Si (elemental silicon), bismuth–germanium complex (Bi(Si)–Ge(Si)), charge +1; r2SCAN (remark: such values missed their lab check; one k-point can split like atoms by about 0.3 eV; the frozen core may make Si's shifts 10 to 20% too large); average change in silicon 2p binding energy from its perfect-crystal value for 3 atoms 3.0 Å from the defect center (initial-state approximation): 0.37 eV; average change in silicon 2p binding energy from its perfect-crystal value for 3 atoms 3.3 Å from the defect center (initial-state approximation): 0.58 eV; average change in silicon 2p binding energy from its perfect-crystal value for 5 atoms 4.0 Å from the defect center (initial-state approximation): 0.29 eV; average change in silicon 2p binding energy from its perfect-crystal value for 2 atoms 4.1 Å from the defect center (initial-state approximation): 0.31 eV; average change in silicon 2p binding energy from its perfect-crystal value for 3 atoms 4.8 Å from the defect center (initial-state approximation): 0.20 eV